rev-vdW-DF2//r2SCAN+rVV10 predicts that the reaction Hf(acnac)2* + 2 F* → Hf vacancy + HfF2(acnac)2(g) (acnac = 4-iminopent-2-en-2-olate) at a top Hf atom (originally bonded to 6 F; already out on the surface, 6.3 Å from its lattice site) on fluorinated (-111)-oriented slab of monoclinic HfO2 with 18.3 × 10¹⁴ fluorine atoms per cm² (1.31 nm² supercell with the surface rebuilt) (remark: not checked against measurements; the surface has many rebuilt forms, and lower ones may exist; the surface is metastable, as it has a lower form) has an energy to desorb the etch product of 3.17 eV.
r2SCAN+rVV10 gives the reaction Al(CH3COO)3* → Al vacancy + Al(CH3COO)3(g) at a top Al atom (originally bonded to 5 F) on five-coordinate site of α-AlF3(01-12) (lateral cell area of 1.92 nm²) (remark: not checked against measurements; a state may be metastable) an energy to desorb the etch product of 5.80 eV.